First-principles data

At the r²SCAN+rVV10 + harmonic transition-state theory on rescaled r²SCAN geometries and vibrations level, He interstitial migration in WC (tungsten carbide) (space group P-6m2, no. 187) (in the (001) plane, where transport is slowest) (remark: not checked against measurements) shows a log10 of the diffusivity in m²/s (100 °C) of -34.2, a log10 of the diffusivity in m²/s (400 °C) of -21.8, a log10 of the diffusivity in m²/s (800 °C) of -16.0, an activation energy of diffusion (Arrhenius slope at 400 °C) of 2.06 eV and a log10 of the diffusion prefactor D0 in m²/s (400 °C) of -6.4.

According to RPBE + harmonic transition-state theory on rescaled r²SCAN geometries and vibrations, Cl interstitial migration in PtAl2 intermetallic (space group Fm-3m, no. 225) (host Pt pushed off its site and replaced by Cl in the relaxed initial state) (remark: not checked against measurements; the lowest interstitial has a host atom off its site, which may take a high barrier to reach; in the undisturbed crystal it would dissolve less, bind to vacancies much more strongly and perhaps move faster; an unconverged hop may be higher; reaching this path from the most stable site may cost more) has a log10 of the diffusivity in m²/s (100 °C) of -33.1, a log10 of the diffusivity in m²/s (400 °C) of -21.5, a log10 of the diffusivity in m²/s (800 °C) of -16.1, an activation energy of diffusion (Arrhenius slope at 400 °C) of 1.93 eV and a log10 of the diffusion prefactor D0 in m²/s (400 °C) of -7.1.

At the r²SCAN + harmonic transition-state theory level, Br interstitial migration in TiAlN2 (titanium aluminum nitride) (space group I41/amd, no. 141) (Br on the N site with that atom kicked out in the ground state, along the fastest diffusion direction, in the (001) plane) (remark: not checked against measurements; the small cell strains the interstitial, raising its energy; the small cell strains the saddle, raising its energy; one saddle of the network is mostly a move of host atoms, with an assumed prefactor; a lower path may have been missed; most of the impurity would be trapped at vacancies, so a measured diffusivity would be lower) shows a log10 of the diffusivity in m²/s (100 °C) of -62.8, a log10 of the diffusivity in m²/s (400 °C) of -38.2, a log10 of the diffusivity in m²/s (800 °C) of -26.8, an activation energy of diffusion (Arrhenius slope at 400 °C) of 4.09 eV and a log10 of the diffusion prefactor D0 in m²/s (400 °C) of -7.6.